Computed values

LAK on r2SCAN geometries run on low-density non-crystalline InGaZnO4 (mass density 5.53 g/cm³), Ga atom (bonded to 4 O at 1.84 to 1.88 Å), defect-free, quenched sample 6 (remark: such values missed their lab check; a learned potential made the glass) finished: ⁷¹Ga C_Q = -13.5 MHz
r2SCAN run on amorphous mixed oxide of indium, gallium and zinc in the atomic proportions 1:1:4, Ga atom (bonded to 4 O; 2.93 Å from the defect) at an O vacancy (charge 0; the missing O was bonded to 1 In, 1 Ga and 1 Zn; nearest metals In at 1.1 Å, Zn at 1.8 Å, Ga at 2.9 Å, Zn at 3.1 Å and Zn at 3.3 Å) (remark: such values missed their lab check; a learned potential made the glass) finished: ⁷¹Ga C_Q = 23.5 MHz, quadrupolar asymmetry = 0.37
LAK on r2SCAN geometries run on amorphous mixed oxide of indium, gallium and zinc in the atomic proportions 2:3:1, Ga atom (bonded to 5 O at 1.85 to 2.19 Å), defect-free, quenched sample 2 (remark: such values missed their lab check; a learned potential made the glass) finished: ⁷¹Ga C_Q = 8.0 MHz
LAK on r2SCAN geometries run on amorphous mixed oxide of indium, gallium and zinc in the atomic proportions 1:2:1, Ga atom (bonded to 4 O; 1.99 Å from the defect) at an O vacancy (charge +2; the missing O was bonded to 2 In and 1 Ga; nearest metals Ga at 2.0 Å, In at 2.0 Å, In at 2.9 Å, In at 3.4 Å and Ga at 3.5 Å) (remark: such values missed their lab check; a learned potential made the glass; includes a lasting rearrangement of the glass) finished: ⁷¹Ga C_Q = -7.2 MHz
LAK on r2SCAN geometries run on amorphous In-Ga oxide (In:Ga = 1:2), Ga atom (bonded to 5 O; 3.97 Å from the defect) at an O vacancy holding two H (charge 0; as two H on metals; the missing O was bonded to 4 Ga; nearest metals Ga at 1.6 Å, Ga at 2.1 Å, Ga at 2.3 Å, Ga at 2.3 Å and Ga at 3.2 Å) (remark: such values missed their lab check; a learned potential made the glass) finished: ⁷¹Ga C_Q = -18.5 MHz
HSE06 on r2SCAN geometries run on amorphous mixed oxide of indium, gallium and zinc in the atomic proportions 4:1:1, Ga atom (bonded to 5 O; 3.21 Å from the defect) at an O vacancy holding one H (charge +1; as H on metal; the missing O was bonded to 2 In and 2 Ga; nearest metals Ga at 1.8 Å, Ga at 2.0 Å, In at 2.3 Å, In at 2.4 Å and Ga at 3.4 Å) (remark: such values missed their lab check; a learned potential made the glass) finished: ⁷¹Ga C_Q = 26.5 MHz
r2SCAN with semicore states run on Ga2O3 in the amorphous state, Ga atom (bonded to 5 O at 1.89 to 2.04 Å) (the lower in coupling of 2 such), defect-free, quenched sample 3 (remark: such values missed their lab check; a learned potential made the glass) finished: ⁷¹Ga C_Q = 18.6 MHz
LAK on r2SCAN geometries run on amorphous mixed oxide of indium, gallium and zinc in the atomic proportions 2:1:3, Ga atom (with a share of the trapped electrons; neighbours O at 1.83, 1.89 and 1.95 Å; nearest metal In at 2.63 Å; 2.14 Å from the defect) at an O vacancy holding one H (charge -1; as H on metal; the missing O was bonded to 2 In, 1 Ga and 1 Zn; nearest metals In at 2.1 Å, Zn at 2.1 Å, Ga at 2.1 Å, In at 2.2 Å and Zn at 3.3 Å) (remark: such values missed their lab check; a learned potential made the glass; metals trap two of the electrons, and in HSE06 such forms are almost never as stable as charge +1; includes a lasting rearrangement of the glass; the sign means little, as η is near 1) finished: ⁷¹Ga C_Q = 20.3 MHz, quadrupolar asymmetry = 0.95
HSE06 on r2SCAN geometries run on amorphous In-Ga-Zn oxide (In:Ga:Zn = 2:1:1), Ga atom (neighbours O at 1.83, 1.84 and 1.90 Å; H at 1.64 Å; nearest metal Zn at 2.84 Å; 1.64 Å from the defect) at an O vacancy holding two H (charge +2; as one H on metal and a hydroxyl; the missing O was bonded to 2 Ga and 1 Zn; nearest metals Ga at 1.8 Å, Ga at 1.9 Å, Zn at 2.1 Å, Ga at 2.5 Å and Ga at 3.7 Å) (remark: such values missed their lab check; a learned potential made the glass) finished: ⁷¹Ga C_Q = 19.9 MHz, quadrupolar asymmetry = 0.60
r2SCAN run on In-Ga-O in the amorphous phase (In:Ga at. ratio 2:1), Ga atom (bonded to 5 O; to 4 O without the defect; 3.87 Å from the defect) at interstitial H (charge -1; as H on metal; nearest metals In at 1.8 Å, In at 2.2 Å, Ga at 2.3 Å, In at 2.6 Å and Ga at 3.5 Å) (remark: such values missed their lab check; a learned potential made the glass; usually not the lowest form at this charge) finished: ⁷¹Ga C_Q = 27.2 MHz, quadrupolar asymmetry = 0.69
r2SCAN run on amorphous mixed oxide of indium, gallium and zinc in the atomic proportions 2:2:1, Ga atom (bonded to 4 O; 3.86 Å from the defect) at interstitial H (charge +1; as a hydroxyl; nearest metals Ga at 2.4 Å, In at 2.5 Å, Ga at 2.7 Å, Ga at 2.8 Å and In at 3.2 Å) (remark: such values missed their lab check; a learned potential made the glass) finished: ⁷¹Ga C_Q = 18.2 MHz, quadrupolar asymmetry = 0.74
HSE06 on r2SCAN geometries run on amorphous In-Ga oxide (In:Ga = 1:1), Ga atom (bonded to 5 O; 3.83 Å from the defect) at an O vacancy (charge +2; the missing O was bonded to 3 In and 1 Ga; nearest metals In at 2.2 Å, Ga at 2.3 Å, In at 2.5 Å, In at 2.6 Å and Ga at 3.8 Å) (remark: such values missed their lab check; a learned potential made the glass) finished: ⁷¹Ga C_Q = 20.1 MHz
HSE06 on r2SCAN geometries run on amorphous mixed oxide of indium, gallium and zinc in the atomic proportions 3:2:1, Ga atom (bonded to 4 O at 1.85 to 1.90 Å), defect-free, quenched sample 2 (remark: such values missed their lab check; a learned potential made the glass) finished: ⁷¹Ga C_Q = 11.3 MHz
r2SCAN run on amorphous mixed oxide of indium, gallium and zinc in the atomic proportions 1:1:2, Ga atom (bonded to 4 O; 3.76 Å from the defect) at an O vacancy (charge 0; the missing O was bonded to 1 In, 1 Ga and 2 Zn; nearest metals In at 1.5 Å, Zn at 2.2 Å, Zn at 2.3 Å, Ga at 2.7 Å and Zn at 3.5 Å) (remark: such values missed their lab check; a learned potential made the glass) finished: ⁷¹Ga C_Q = -7.5 MHz, quadrupolar asymmetry = 0.80
HSE06 on r2SCAN geometries run on Ga-Zn-O in the amorphous phase (Ga:Zn at. ratio 5:1), Ga atom (neighbours O at 1.87, 1.89, 1.92, 2.05 and 2.18 Å; nearest metal Zn at 3.08 Å; 2.62 Å from the defect) at interstitial H (charge +1; as a hydroxyl; nearest metals Ga at 2.4 Å, Zn at 2.4 Å, Ga at 2.6 Å, Ga at 3.1 Å and Ga at 3.2 Å) (remark: such values missed their lab check; a learned potential made the glass) finished: ⁷¹Ga C_Q = 16.7 MHz, quadrupolar asymmetry = 0.01
r2SCAN with semicore states run on amorphous mixed oxide of indium, gallium and zinc in the atomic proportions 1:3:2, Ga atom (bonded to 4 O at 1.80 to 1.87 Å), defect-free, quenched sample 4 (remark: such values missed their lab check; a learned potential made the glass) finished: ⁷¹Ga C_Q = -12.1 MHz
r2SCAN run on amorphous mixed oxide of indium, gallium and zinc in the atomic proportions 5:1:6, Ga atom (bonded to 4 O; 3.70 Å from the defect) at an O vacancy holding one H (charge +1; as H on metal; the missing O was bonded to 2 In and 2 Zn; nearest metals Zn at 2.0 Å, In at 2.2 Å, Zn at 2.2 Å, In at 2.3 Å and Ga at 3.7 Å) (remark: such values missed their lab check; a learned potential made the glass) finished: ⁷¹Ga C_Q = 34.7 MHz, quadrupolar asymmetry = 0.06
r2SCAN run on amorphous mixed oxide of indium, gallium and zinc in the atomic proportions 1:4:1, Ga atom (bonded to 5 O; 3.55 Å from the defect) at interstitial H (charge -1; as H on metal; nearest metals Ga at 1.6 Å, Ga at 1.7 Å, Ga at 2.9 Å, Ga at 3.1 Å and Ga at 3.2 Å) (remark: such values missed their lab check; a learned potential made the glass; usually not the lowest form at this charge; the sign means little, as η is near 1) finished: ⁷¹Ga C_Q = -8.5 MHz, quadrupolar asymmetry = 0.91
HSE06 on r2SCAN geometries run on In-Ga-O in the amorphous phase (In:Ga at. ratio 1:5), Ga atom (bonded to 5 O at 1.90 to 2.06 Å), defect-free, quenched sample 2 (remark: such values missed their lab check; a learned potential made the glass; the sign means little, as η is near 1) finished: ⁷¹Ga C_Q = 16.1 MHz
HSE06 on r2SCAN geometries run on In-Ga-O in the amorphous phase (In:Ga at. ratio 3:1), Ga atom (bonded to 4 O; to 5 O without the defect; 2.81 Å from the defect) at interstitial H (charge +1; as a hydroxyl; nearest metals In at 2.6 Å, In at 2.6 Å, Ga at 2.8 Å, In at 2.8 Å and In at 3.2 Å) (remark: such values missed their lab check; a learned potential made the glass; includes a lasting rearrangement of the glass) finished: ⁷¹Ga C_Q = 27.0 MHz
HSE06 on r2SCAN geometries run on amorphous Ga-Zn oxide (Ga:Zn = 2:1), Ga atom (bonded to 5 O; to 4 O without the defect; 2.91 Å from the defect) at interstitial H (charge -1; as a hydroxyl; nearest metals Ga at 2.4 Å, Zn at 2.4 Å, Ga at 2.7 Å, Ga at 2.9 Å and Ga at 2.9 Å) (remark: such values missed their lab check; a learned potential made the glass; metals trap two of the electrons, and in HSE06 such forms are almost never as stable as charge +1; includes a lasting rearrangement of the glass) finished: ⁷¹Ga C_Q = 16.5 MHz
r2SCAN run on amorphous mixed oxide of indium, gallium and zinc in the atomic proportions 3:1:1, Ga atom (bonded to 4 O; 3.83 Å from the defect) at an O vacancy (charge +2; the missing O was bonded to 3 In; nearest metals In at 2.6 Å, In at 2.6 Å, In at 2.7 Å, In at 3.1 Å and In at 3.5 Å) (remark: such values missed their lab check; a learned potential made the glass; the sign means little, as η is near 1) finished: ⁷¹Ga C_Q = -15.7 MHz, quadrupolar asymmetry = 0.98
r2SCAN with semicore states run on amorphous In-Ga-Zn oxide (In:Ga:Zn = 1:3:6), Ga atom (bonded to 4 O at 1.80 to 1.94 Å), defect-free, quenched sample 1 (remark: such values missed their lab check; a learned potential made the glass) finished: ⁷¹Ga C_Q = 28.9 MHz
HSE06 on r2SCAN geometries run on Ga-Zn-O in the amorphous phase (Ga:Zn at. ratio 1:5), Ga atom (bonded to 4 O; 2.46 Å from the defect) at interstitial H (charge -1; as a hydroxyl; nearest metals Zn at 2.3 Å, Zn at 2.4 Å, Ga at 2.5 Å, Zn at 2.5 Å and Zn at 2.6 Å) (remark: such values missed their lab check; a learned potential made the glass; it may ionize in a larger cell; metals trap two of the electrons, and in HSE06 such forms are almost never as stable as charge +1; includes a lasting rearrangement of the glass) finished: ⁷¹Ga C_Q = 20.6 MHz